Simulation summary

LAK on r2SCAN geometries gives an O atom (bonded to 3 Ga; 2.70 Å from the defect) at an O vacancy holding one H (charge +1; as H on metal; the missing O was bonded to 2 Ga and 1 Zn; nearest metals Ga at 1.8 Å, Zn at 2.1 Å, Ga at 2.7 Å, Ga at 3.6 Å and Ga at 3.6 Å) in a-Ga-Zn-O (cation ratio Ga:Zn = 2:1) (remark: such values missed their lab check; a learned potential made the glass) an oxygen-17 quadrupolar coupling C_Q of 6.00 MHz.

HSE06 predicts that a dangling bond on twofold Si-coordinated N with F added near the Si<sub>3</sub>N<sub>4</sub>/Si(001) interface (4.4 Å into the a-Si<sub>3</sub>N<sub>4</sub> from interface 1) (remark: one site in one model; shallow levels aren't counted; a lower structure may be missing) has a stable charge state throughout the Si band gap of 0.00 e.

TASK gives C_Si near the 4H-SiC(1-100)/SiO<sub>2</sub> interface (5.8 Å from interface 1 in a-SiO<sub>2</sub>, coordinated by 4 O) (remark: one site in one model; one charge is only metastable; includes a wider rearrangement of the stack; not converged with the cell's size; its depth differs with its charge; the same calculation in HSE06 missed its lab check) a +1/0 CTL referenced to the 4H-SiC VBM of -0.92 eV and a 0/-1 CTL referenced to the 4H-SiC VBM of 4.23 eV.

r2SCAN+rVV10 predicts that a parallel bilayer of MgBr2 with its upper layer shifted 5/12 of the cell's long diagonal from AbC CaB stacking (A/B/C lettering from the lowest plane up, upper case for anions, AbC AbC at a shift of 1/3) (remark: not checked against measurements) has a stacking energy relative to AbC AbC of 6.42 meV per unit cell and an interlayer gap Δz between the interfacial atomic planes of 3.349 Å.

DD-r2SCAN gives a silicon vacancy defect next to the hydrogen interstitial in alpha-quartz SiO<sub>2</sub> (space group P3<sub>2</sub>21) (spin state with total moment 1 μB for defect charge -2 and 0 μB for defect charge -3, metastable form of the defect at charge -3) (remark: one charge is never the lowest (negative U); an unsure charge correction; such values missed their lab check) a Franck–Condon shift d<sub>FC</sub> in charge state -2, from the geometry of charge state -3 of 1.94 eV and a Franck–Condon shift d<sub>FC</sub> in charge state -3, from the geometry of charge state -2 of 2.73 eV.

r2SCAN predicts that chlorine replacing oxygen next to scandium replacing zirconium in monoclinic ZrO<sub>2</sub> (ground-state structure at each charge state q) (remark: its two charges lie on unlike sites or axes; not checked against measurements) has a (2+/0) CTL above the VBM of 0.15 eV, a rate of change with pressure of E<sub>T</sub> − E<sub>V</sub> for the (+2/0) level of -7 meV/GPa and a d(E<sub>C</sub> − E<sub>T</sub>)/dp, +2/0 level of 8 meV/GPa.

r2SCAN gives scandium replacing hafnium next to the copper interstitial in m-HfO<sub>2</sub> (spin state with total moment 0 μB for defect charge 0 and 1 μB for defect charge -1, metastable form of the defect at charge 0) (remark: one charge is never the lowest (negative U)) a ΔQ (0/-1) of 2.88 amu^½ Å and a largest atom displacement on changing charge state, 0/-1 of 0.18 Å.

r2SCAN gives an O atom (of a hydroxyl; neighbours Ga at 1.89 Å (which has 4 O), Zn at 2.03 Å (4 O); H at 0.999 Å; 1.0 Å from the defect) at interstitial H (charge +1; as a hydroxyl; nearest metals Ga at 2.4 Å, Zn at 2.4 Å, Zn at 2.5 Å, Zn at 2.9 Å and Zn at 3.0 Å) in a-Ga-Zn-O (cation ratio Ga:Zn = 1:2) (remark: not checked against measurements; a learned potential made the glass; includes a lasting rearrangement of the glass; without the cell's charged background, about 0.2 eV higher per unit of positive charge; with the core hole its sign may differ) an initial-state oxygen 1s core-electron binding energy minus its mean value in the film without defects of 0.63 eV and an initial-state O 1s core-level binding energy shift relative to the same atom in the defect-free structure of 0.47 eV.

r2SCAN+rVV10 on r2SCAN geometries predicts that an added Ag atom in a-AlN (charge state +1, averaged over cells) (remark: not checked against measurements; a learned potential made the glass; a lower path may be missing) has a migration barrier over 10 Å from the lowest-energy site of 2.87 eV.

HSE06 on r2SCAN geometries gives a Zn atom (bonded to 4 O; 3.26 Å from the defect) at an O vacancy holding one H (charge -1; as H on metal; the missing O was bonded to 1 Ga and 3 Zn; nearest metals Ga at 1.7 Å, Zn at 1.8 Å, Zn at 2.3 Å, Zn at 2.6 Å and Zn at 3.1 Å) in a-Ga-Zn-O (cation ratio Ga:Zn = 1:5) (remark: such values missed their lab check; a learned potential made the glass; it may ionize in a larger cell; metals trap two of the electrons, and in HSE06 such forms are almost never as stable as charge +1) a QCC C_Q for Zn-67 of 20.4 MHz.

LAK on r2SCAN geometries gives an O atom (bonded to 2 In and 2 Zn; 3.74 Å from the defect) at an O vacancy holding one H (charge -1; as H on metal; the missing O was bonded to 3 In; nearest metals In at 1.7 Å, In at 2.3 Å, In at 2.5 Å, In at 3.0 Å and In at 3.0 Å) in a-In-Zn-O (cation ratio In:Zn = 2:1) (remark: such values missed their lab check; a learned potential made the glass; the structure isn't a minimum in HSE06; it may ionize in a larger cell; metals trap two of the electrons, and in HSE06 such forms are almost never as stable as charge +1) an oxygen-17 quadrupolar coupling C_Q of 3.49 MHz.

DD-RSH-CAM predicts that rhenium replacing indium in ordered In<sub>0.25</sub>Al<sub>0.75</sub>As (space group P-43m) (chemically ordered alloy) (remark: spin-orbit coupling matters here, and is left out; less sure for a partly filled d or f shell) has a (+/0) CTL above the VBM of 0.72 eV, a (+/0) CTL below the CBM of 1.54 eV, a (0/-) CTL above the VBM of 1.64 eV and a (0/-) CTL below the CBM of 0.62 eV.

HISS predicts that substitutional germanium next to the nitrogen interstitial in diamond cubic Si (space group Fd-3m) (overall spin moment 0 μB when the defect charge is +1, 1 μB when it is 0) (remark: such values missed their lab check) has a Franck–Condon shift d<sub>FC</sub> in charge state +1, from the geometry of charge state 0 of 0.20 eV, a Huang–Rhys factor S for relaxation in charge state +1 from the geometry of charge state 0 of 9.6, an accepting-mode phonon energy ħΩ for charge state +1, along the +1/0 configuration coordinate of 21 meV, a Franck–Condon shift d<sub>FC</sub> in charge state 0, from the geometry of charge state +1 of 0.11 eV, a Huang–Rhys factor S for relaxation in charge state 0 from the geometry of charge state +1 of 4.6 and an accepting-mode phonon energy ħΩ for charge state 0, along the +1/0 configuration coordinate of 23 meV.

ωB97X-D3(BJ) predicts that the transition state of the gas-phase insertion MoH2(EtCp)2 + SiH2 → MoH(EtCp)2(SiH3) (singlet PES, step 1/2) has a Mo-H bond length (bond that breaks during the reaction) of 1.73 Å, a Mo-H Mayer bond order (bond broken by the reaction) of 0.53, a d(Mo–Si) for the bond formed by the reaction of 3.37 Å, a Mo-Si Mayer bond order (bond formed by the reaction) of 0.35, a d(Si–H) for the bond formed by the reaction of 1.65 Å and a Si-H Mayer bond order (bond formed by the reaction) of 0.42.

LAK on r2SCAN geometries gives a Ga atom (bonded to 5 O; to 6 O without the defect; 1.99 Å from the defect) at an O vacancy (charge 0; the missing O was bonded to 1 In and 3 Ga; nearest metals Ga at 1.5 Å, Ga at 2.0 Å, Ga at 2.4 Å, In at 2.5 Å and Ga at 3.2 Å) in amorphous In-Ga-Zn-O (In:Ga:Zn = 1:4:1) (remark: such values missed their lab check; a learned potential made the glass) a ⁷¹Ga quadrupolar coupling constant C_Q of -14.5 MHz.

r2SCAN-D4//rev-vdW-DF2 predicts that crystalline Ga(acac)3 (hypothetical molecular crystal, P21/c, primitive cell containing 4 f.u., structure prototype: the Al analog) (remark: the same calculation in rev-vdW-DF2 missed its lab check on differences between like compounds; melting and decomposition are ignored; this method overstates metal-organics' vapor pressures, on average over tenfold; a very soft mode may overstate the entropy and pressure) has a decimal logarithm of the saturated vapour pressure in Pa at 25 °C of -2.4 and a decimal logarithm of the saturated vapour pressure in Pa at 75 °C of 0.9.

PBEsol on r2SCAN geometries gives manganese replacing zirconium in ZrB<sub>2</sub> (space group P6/mmm) (remark: not checked against measurements; may not be converged with the cell's size) a Mn impurity formation energy, referenced to bulk Mn and bulk Zr of 3.70 eV.

r2SCAN predicts that interstitial osmium (Os<sub>i</sub>) diffusion in NiSi<sub>2</sub> (space group Fm-3m) has a Bader charge on Os at the saddle point of -1.62 e, a m_Os at the TS of 0 Bohr magnetons, a relaxation volume ΔV<sub>rel</sub> at the transition state of 18.7 Å3, a nearest osmium-silicon distance at the transition state of 2.25 Å and a nearest osmium-nickel distance at the transition state of 2.49 Å.

r2SCAN gives interstitial rhenium (Re<sub>i</sub>) diffusion in WC (space group P-6m2) a Bader charge of Re in the lowest-energy configuration of -0.10 e, a Re magnetic moment in the lowest-energy configuration of 0 Bohr magnetons, a relaxation volume Ω<sub>rel</sub> of the lowest-energy state of 20.2 Å3, a minimum Re-C distance in the ground state of 2.11 Å and a minimum Re-W distance in the ground state of 2.34 Å.

r2SCAN ΔSCF on r2SCAN+rVV10 geometries predicts that a surface As atom (bonded to 2 Ga, and to O of the adsorbate; 1.3 Å above the adsorbate-free surface's top heavy atom) beside intact adsorbed O3 on bare, unpassivated (110) GaAs (coverage 0.74 × 10¹⁴ cm⁻²) (remark: its lab check passed, but had no case like this; its calibration, in a metal, may not carry over; at best metastable, as a reacted form is lower; a bond of the surface opens) has an As 3d5/2 binding energy (referenced to the vacuum level of the adsorbate-free surface, calibrated to one measured line) of 46.42 eV.

r2SCAN predicts that interstitial In near the interface of amorphous Al2O3 on amorphous InGaZn4O7 (6.4 Å into the amorphous InGaZn4O7 from interface 1, bonded to 5 O at charge +3, Fermi level at the VBM of amorphous InGaZn4O7, against tetragonal In) (remark: one site in one model; includes a wider rearrangement of the stack; the defect moves or rebonds away from this site; not converged with the cell's size; not checked against measurements) has an E<sub>form</sub>(q = +3) of -3.93 eV.

PBEsol ΔSCF on r2SCAN+rVV10 geometries predicts that a Hf atom (in Cl3Hf; bonded to 3 Cl, and to 3 O of the surface) of reacted HfCl4 (split into Cl3Hf (on Ga and O) and Cl (on Ga)) on bare β-Ga2O3(010) (coverage 0.73 per nm²) (remark: not checked against measurements; the surface is metastable, as it has a lower form; other products may be lower; less sure for a transition metal in a compound) has a Hf 4f7/2 core-level shift with respect to Hf bound to 4 Cl atoms in gaseous HfCl<sub>4</sub> of -2.01 eV.

rev-vdW-DF2 predicts that the reaction Si3H8* → SiH3SiHSiH3* + H* on Co/Si-terminated CoSi(100) precovered with 4.3 PF3 per nm² (1.17 nm² cell) (remark: this method missed its lab check on clean surfaces' barriers; an adsorbate has partly split; further bonds break past the saddle) has a transition-state energy relative to the separately adsorbed products of 1.15 eV.

DD-PBE0 predicts that an O vacancy in amorphous In-Ga-Zn oxide (In:Ga:Zn = 1:1:2) (remark: a learned potential made the glass; not checked against measurements; in r2SCAN it would probably ionise first at most sites; a larger cell would probably lower r2SCAN's barrier at most sites) has a standard deviation among sites of the lowest single-hop migration barrier of the vacancy, charge state 0 of 0.62 eV.

r2SCAN gives mode I cleavage on (100) in CaF<sub>2</sub> (space group Fm-3m) (fluorite structure, the atoms of one plane divided between the two faces, both surfaces F-terminated) (remark: not checked against measurements; this cut was chosen for its relaxed work, and a flat one may break fewer bonds) an ideal work of separation W<sub>sep</sub> to create two unrelaxed surfaces of 2.73 J/m², an ideal cleavage strength (rigid separation) of 19.0 GPa, a crack opening at the maximum of the traction–separation curve of 0.6 Å and an ideal work of separation per severed bond (no relaxation) of 0.25 eV.

HSE06 on r2SCAN geometries gives a Ga atom (bonded to 4 O; 3.24 Å from the defect) at an O vacancy holding two H (charge 0; as two H on metals; the missing O was bonded to 1 In, 1 Ga and 2 Zn; nearest metals Ga at 1.8 Å, Zn at 2.1 Å, In at 2.4 Å, Zn at 2.6 Å and Ga at 3.3 Å) in amorphous In-Ga-Zn-O (In:Ga:Zn = 1:1:4) (remark: such values missed their lab check; a learned potential made the glass) a ⁷¹Ga quadrupolar coupling constant C_Q of -13.8 MHz.

optB88-vdW//rev-vdW-DF2 gives dissociation of adsorbed SiH<sub>3</sub>Cl into SiH<sub>2</sub>Cl* and H* on Si-terminated CoSi<sub>2</sub>(111) bearing 1.3 ⁱPr-amd per nm² (1.49 nm² cell, iPr-amd: N,N'-diisopropylacetamidinate) (remark: not checked against measurements) a ΔE<sub>r</sub> (each adsorbed species calculated separately) of -0.74 eV.

r2SCAN on HSE06 geometries gives calcium replacing aluminum next to fluorine replacing oxygen in α-Al<sub>2</sub>O<sub>3</sub> (space group R-3c) (charge -1, spin 1/2, about C1 symmetry, nucleus: O with 4 Al at 1.82 to 2.04 Å, 2.03 Å from the atom with the most spin) (remark: this charge is never the stable one) an eQV_zz/h at the ¹⁷O nucleus of 2.34 MHz and a net unpaired spin inside the atomic Voronoi polyhedron of 0.099 electrons.

HSE06 predicts that substitutional gallium next to the vacancy in diamond-cubic Ge (at the measured lattice, charge 0, spin 1/2, about Cs symmetry, nucleus: Ge with 4 Ge at 2.45 to 2.46 Å, 6.29 Å from the atom with the most spin, mean of 2 alike) (remark: sensitive to the k-mesh; rough, as it's sensitive to the k-mesh; the isotropic part lacks core polarization) has a ⁷³Ge A-tensor principal component with the smallest absolute value of -6.41 MHz, an intermediate-magnitude principal value of the ⁷³Ge hyperfine tensor of -6.61 MHz and a ⁷³Ge principal hyperfine coupling constant (largest in magnitude) of -9.25 MHz.

HSE06+D3(BJ) gives a V_O–F complex near the a-Al<sub>2</sub>O<sub>3</sub>/1L-MoS<sub>2</sub> interface (1.5 Å into the a-Al<sub>2</sub>O<sub>3</sub> from interface 1) (remark: one site in one model; includes a wider rearrangement of the stack; a lower structure may be missing; not checked against measurements) an E<sub>b</sub> (>0 bound, free F atom reference) with E<sub>F</sub> at the VBM of ML MoS<sub>2</sub> of 4.03 eV, an atomic F binding energy (positive if bound), E<sub>F</sub> at mid-gap of single-layer MoS<sub>2</sub> of 5.09 eV and a passivation energy relative to a free F atom (positive for binding), E<sub>F</sub> at the conduction-band edge of monolayer MoS<sub>2</sub> of 6.15 eV.

one-shot HSE06 on r2SCAN+rVV10 orbitals and geometries predicts that a substrate-free Hf<sub>0.5</sub>Zr<sub>0.5</sub>O<sub>2</sub> film with a thickness of 6 cation layers, cut parallel to the (001) plane of the polar Pca21 crystal (polar axis c, Hf and Zr in alternate planes, 1×2 cell, with 2 × (OH⁻ added on the positive face and H⁺ added on the negative face), doped with 1 N for O and 1 F for O per 53 Å² cell, dopants in the middle layers) (remark: not checked against measurements) has an E<sub>sol</sub>(N), HF and NH<sub>3</sub> consumed, H<sub>2</sub>O released of 1.634 eV per N.

HSE06 + one-dimensional multiphonon theory gives C on O's site in hexagonal La2O3 (space group P-3m1) (net spin 1 μB at charge +5 and 0 μB at charge +4, in a metastable form at charge +5) (remark: it has rearranged away from the named sites; one charge is never the lowest (negative U); an unsure charge correction; the host also self-traps holes; other routes probably dominate; the repulsion is overstated; such values missed their lab check badly, and real capture can be far faster) a σ<sub>p</sub> (direct multiphonon, 300 K, q = +4) of 4.8e-24 cm², a σ<sub>p</sub> (direct multiphonon, 450 K, q = +4) of 1.1e-22 cm², a hole trapping coefficient at room temperature via direct multiphonon emission, trap charge state +4 prior to capture of 3.7e-17 cm³/s and an apparent activation energy E<sub>σ</sub> for hole capture at charge +4, from the cross-section near 300 K of 0.22 eV.